{"compound": "MgHf4N5", "space_group": "I4/m", "system": "(110) surface, 10.0 Å film", "method": "r2SCAN meta-GGA", "work function [eV]": 2.74}
{"compound": "LaFe2C2", "space_group": "Fddd, #70", "system": "(0 1 0) face, slab thickness = 4.3 Å", "method": "r2SCAN meta-GGA", "work function [eV]": 2.92}
{"compound": "Y3IrAg2", "space_group": "P-3m1", "system": "(10-10) surface, 4.3 Å film", "method": "vdW-DF-C09", "work function [eV]": 2.64}
{"compound": "ordered Mg0.5Zn0.5Hf2", "space_group": "P4/mmm, #123", "system": "(1 1 0) face, slab thickness = 8.9 Å", "method": "HSEsol", "work function [eV]": 3.90}
{"compound": "WSb2S", "space_group": "C2/m", "system": "(110) surface, 6.3 Å film", "method": "N12", "work function [eV]": 4.16}
{"compound": "NbAu2Ag", "space_group": "R3m", "system": "(11-20) surface, 5.8 Å film", "method": "HSE06 hybrid DFT", "work function [eV]": 4.39}
{"compound": "HfZr2CN2", "space_group": "I4/mmm", "system": "(110) surface, 4.6 Å film", "method": "DFT (PBEsol)", "work function [eV]": 2.57}
{"compound": "La8Zn", "system": "(110) film, slab thickness ca. 8 Å, Miller indices {100} referred to the underlying cubic lattice", "method": "DFT (PBEsol)", "work function [eV]": 2.98}
{"compound": "Sr2NiGe2", "space_group": "C2/m", "system": "(010) surface, 8.6 Å film", "method": "r2SCAN meta-GGA", "work function [eV]": 3.10}
{"compound": "Hf5NbRu6", "space_group": "Immm", "system": "(001) surface, 13.6 Å film", "method": "HSE06 hybrid DFT", "work function [eV]": 4.35}
{"compound": "Ti3Ir2NiGa3", "space_group": "P-62m, #189", "system": "(10-10) face, slab thickness = 18.4 Å", "method": "r2SCAN+rVV10", "work function [eV]": 4.41}
{"compound": "Sc3Zr", "space_group": "P4/mmm, #123", "system": "(1 1 0) face, slab thickness = 6.8 Å", "method": "r2SCAN+SOC", "work function [eV]": 3.05}
{"compound": "Cu4ZnAl", "space_group": "C2/m, #12", "system": "(0 1 0) face, slab thickness = 7.0 Å", "method": "DFT-LDA", "work function [eV]": 4.43}
{"compound": "Ti4GaC2Se", "space_group": "P-6m2", "system": "(11-20) surface, 6.3 Å film", "method": "r2SCAN+D3(BJ)-ATM", "work function [eV]": 3.56}
{"compound": "Ti6C2O", "space_group": "P4_2/mnm, #136", "system": "(0 0 1) face, slab thickness = 9.2 Å", "method": "r2SCAN meta-GGA", "work function [eV]": 3.15}
{"compound": "Y2NiGe6", "space_group": "Amm2, #38", "system": "(0 1 0) face, slab thickness = 5.9 Å", "method": "r2SCAN+SOC", "work function [eV]": 4.27}